{"formula": "LaMn7O12", "sg": "Im-3", "case": "at 2 GPa", "xc": "r2SCAN", "V/N [Å³ per atom]": 10.3}
{"formula": "cubic MgHfCo₂", "sg": "Fm3̄m", "xc": "PBEsol", "V/N [Å³ per atom]": 13.8}
{"formula": "tetragonal Fe₅Al₄Ge", "sg": "P4/mmm", "xc": "PBEsol", "V/N [Å³ per atom]": 11.5}
{"formula": "cubic Y₃ScIn₄", "sg": "Im3̄m", "xc": "PBEsol", "V/N [Å³ per atom]": 24.6}
{"formula": "tetragonal MnCo₂Fe₉", "sg": "P4/mmm", "xc": "PET-OMat-S (machine-learned potential)", "V/N [Å³ per atom]": 10.7}
{"formula": "cubic Ni₇Al", "sg": "Fm3̄m", "xc": "MEAM (force field)", "V/N [Å³ per atom]": 11.3}
{"formula": "YNi2In", "sg": "P63/mmc", "xc": "MACE-MPA-0 (machine-learned potential)", "V/N [Å³ per atom]": 18.3}
{"formula": "spinel CoFe₂O₄", "case": "at 3 GPa", "xc": "PET-OMat-S (machine-learned potential)", "V/N [Å³ per atom]": 11.0}
{"formula": "BaSrCuO2F2", "sg": "Cmcm", "xc": "HSE06", "V/N [Å³ per atom]": 15.7}
{"formula": "hexagonal CdZn₅", "sg": "P6̄2m", "xc": "PET-MAD-S 1.6 (machine-learned potential)", "remark": "doubtful: it relaxed to a cell whose proportions differ from the given one's by over 8%", "V/N [Å³ per atom]": 15.7}
{"formula": "Na2UF8", "sg": "I4/mmm", "case": "+2.4% biaxial strain in the (001) plane", "xc": "r2SCAN", "V/N [Å³ per atom]": 14.9}
{"formula": "tetragonal CeAu₂Ga₂", "sg": "I4/mmm", "xc": "OFR2", "V/N [Å³ per atom]": 19.9}